Computed values

At the DFT (LDA) level, h-boron nitride (P6_3/mmc) (+5.4% shear strain between [1-100] and [11-20]) shows a mh* (harmonic average over directions) of 1.193 mₑ. At the r2SCAN+D3(BJ) level, Al4TeSeS2 (P3m1) (at 3 GPa) shows a mh* (harmonic average over directions) of 0.306 mₑ. According to DFT-r2SCAN, WSi2O6 (C222) (remark: doubtful) has a mh* (harmonic average over directions) of 1.371 mₑ. At the SCAN level, Ba2ZrTiO6 (Fm-3m) (+1% biaxial strain in the (001) plane) (remark: doubtful) shows a mh* (harmonic average over directions) of 1.264 mₑ. According to DFT-PBE, MgCdGe2O4 (Pm) (remark: doubtful) has a mh* (harmonic average over directions) of 1.519 mₑ. According to DFT-PBEsol, ordered Sc0.75In0.25N (R-3m) (-1.5% uniaxial strain along [0001]) has a mh* (harmonic average over directions) of 0.541 mₑ, a strain energy per atom of 2.964 meV atom⁻¹ and a uniaxial stress σ (positive in tension) of -5.294 GPa. At the DFT-PBE level, AlNbO4 (P-4m2) (at 4 GPa) (remark: doubtful) shows a mh* (harmonic average over directions) of 1.058 mₑ. At the DFT (LDA) level, BaCaZr2O6 (I-42m) shows a mh* (harmonic average over directions) of 1.226 mₑ.